Calculated properties

Crystal & System & Functional & Remark & Result \\
\hline
near-interfacial V_Ge center in an Al2O3-on-Ge(001) stack & 0.6 Å into the Ge from interface 1, the upper (001) face of Ge against Al2O3, at a site bonded to 2 Ge + 2 O & DFT-HSE06 & one site in one model; a metastable level; the defect moves or rebonds away from this site; its rebonding leaves an atom further out short of a bond; not converged with the cell's size; this method missed its lab check & -3/-4 trap level above the germanium valence band edge 0.41 eV; (-3/-4) charge transition level below the CBM of Ge 0.26 eV; thermodynamic transition level ε(-3/-4) relative to the valence band maximum of amorphous Al2O3 2.69 eV; (-3/-4) charge transition level below the CBM of amorphous Al2O3 2.75 eV \\
interstitial O near the interface of HfO2 on Ge(001) & 0.5 Å into the Ge from interface 1, the upper (001) face of Ge against HfO2, bonded to 2 Ge at charge +2, bonded to 1 Ge + 1 Hf at charge -2 & HISS & one site in one model; one charge is only metastable; includes a wider rearrangement of the stack; not converged with the cell's size; the same calculation in HSE06 missed its lab check & +2/+1 trap level above the germanium valence band edge 1.03 eV \\
normal near-interfacial Ge-Ge bond (H added) in GeO2-on-Ge(001) model 2 & 0.0 Å from interface 1 on the Ge side & DFT-r2SCAN & one site in one model; one charge is only metastable; the passivant doesn't stay bonded at the defect; the same calculation in HSE06 missed its lab check & +1/0 trap level above the germanium valence band edge 1.41 eV; +1/-1 trap level above the germanium valence band edge 0.68 eV \\
near-interfacial V_Ge center in a SiO2-on-Ge(001) stack & Δz = 3.4 Å into Ge from interface 1, site with coordination 4 (all Ge) & DFT-HSE06 & one site in one model; one charge is only metastable; not converged with the cell's size; this method missed its lab check & -2/-3 trap level above the germanium valence band edge 0.80 eV; (-2/-3) charge transition level below the CBM of Ge -0.13 eV; thermodynamic transition level ε(-2/-3) relative to the valence band maximum of amorphous SiO2 4.19 eV; (-2/-3) charge transition level below the CBM of amorphous SiO2 3.28 eV; -3/-4 trap level above the germanium valence band edge 1.06 eV; (-3/-4) charge transition level below the CBM of Ge -0.40 eV \\
Si vacancy near the interface of coherently strained Ge on Si(001) & Δz = 4.8 Å into Si from interface 1, site with coordination 4 (all Si) & DFT-HSE06 & one site in one model; one charge is only metastable; this method missed its lab check & 0/-1 trap level above the germanium valence band edge -0.20 eV; (0/-1) charge transition level below the CBM of Ge 0.65 eV; 0/-1 trap level above the silicon valence band edge 0.76 eV; (0/-1) charge transition level below the CBM of Si 0.37 eV; -1/-2 trap level above the germanium valence band edge -0.10 eV; (-1/-2) charge transition level below the CBM of Ge 0.55 eV \\